Computed values

1. CH$_{3}$CH$_{2}$I* dissociation to CH$_{3}$CHI* and H* on the Mo(110) surface at a Cp precoverage of 2.3 nm⁻², simulation cell of 1.75 nm² in the surface plane: harmonic transition-state theory on rev-vdW-DF2 (remark: this method missed its lab check on clean surfaces' barriers; any barrier to entering the layer is left out; only an estimate, as no saddle converged; may be too fast, as any rise to the separated fragments isn't counted; a reactant or product has no intact minimum; further bonds break past the saddle) common logarithm of the reaction probability per surface collision from the gas phase at 300 °C, layer blocking not included 0.0
2. bixbyite yttrium oxide, nickel in an interstitial position: r²SCAN with HSE06 band edges (remark: a lower state may be missing; such peaks were too low in GaN) luminescence peak if a centre of charge +2 captures an electron radiatively 1.43 eV
3. transfer of one oxygen atom from adsorbed MoOBr to the Mo/N-terminated β-Mo$_{2}$N(001) surface to leave adsorbed MoBr: harmonic transition-state theory on r²SCAN+rVV10//rev-vdW-DF2 (remark: the same calculation in rev-vdW-DF2 missed its lab check on barriers) base-10 logarithm of the forward reaction rate constant in s⁻¹ at 200 °C -5.5, base-10 logarithm of the forward reaction rate constant in s⁻¹ at 300 °C -2.2, base-10 logarithm of the forward reaction rate constant in s⁻¹ at 400 °C 0.0, log10 of the reverse rate constant in s⁻¹ at 300 °C, per site at unit coverages 9.1
4. a-In–Ga–Zn–O with cation ratio In:Ga:Zn = 3:1:1, In atom (bonded to 6 O; 3.89 Å from the defect) at interstitial H (charge +1; as a hydroxyl; nearest metals In at 2.3 Å, In at 2.6 Å, In at 2.7 Å, In at 2.9 Å and In at 3.3 Å): r2SCAN (remark: not checked against measurements; a learned potential made the glass; includes a lasting rearrangement of the glass; without the cell's charged background, about 0.2 eV higher per unit of positive charge; with the core hole its sign may differ) initial-state In 1s binding energy relative to the average for indium in the defect-free film -0.04 eV, initial-state In 1s core-level binding energy shift relative to the same atom in the defect-free structure -0.15 eV
5. SiO$_{2}$ on (001) silicon (model 3), Si dangling bond (backed by three Si, a centre of the Pb family) near the interface, 0.9 Å into the Si from interface 1, total charge 0, reaction: Si-F → bare Si + F in a nearby bond: HSE06 + transition-state theory with a kT/h prefactor (remark: one path at one site in one model; more than one step, with one saddle converged; a lower spin state wasn't relaxed; not checked against measurements) log₁₀ of the forward reaction rate constant, s⁻¹, at 125 °C -26.3, log₁₀ of the forward reaction rate constant, s⁻¹, at 400 °C -10.1, log10(reverse rate / 1 s⁻¹) at 125 °C -3.8, log10(reverse rate / 1 s⁻¹) at 400 °C 3.3
6. Si (silicon), substitutional tin paired with carbon in an interstitial position, net spin moment: 0 μB for charge 0, 1 μB for charge -1: HISS mass-weighted displacement ΔQ between charge states 0 and -1 1.33 amu^½ Å, largest atomic displacement between the 0 and -1 charge states 0.13 Å
7. Ge (germanium), substitutional phosphorus paired with substitutional antimony, net spin moment: 1 μB for charge +1, 0 μB for charge 0: HISS (remark: one charge is never the lowest (negative U); it has rearranged away from the named sites; the pair isn't bound at some charges) mass-weighted displacement ΔQ between charge states +1 and 0 5.68 amu^½ Å, largest atomic displacement between the +1 and 0 charge states 0.84 Å
8. β-phase Si$_{3}$N$_{4}$ (0001) surface with areal densities of 6.0 NH$_{2}$/nm² and 6.0 NH/nm², band of the wag of NH2 bonded to Hf and Si (mixed with the twist of NH2 bonded to Hf and Si; the highest in wavenumber of 4 such; one mode per cell) at the reacting site after the step N-H* + HfBr4 → N-HfBr3* + HBr, lateral cell size 1.5 nm²: PBEsol (remark: not checked against measurements; the product may have lower forms) per-cell infrared absorption intensity for light polarized normal to the surface 38 km/mol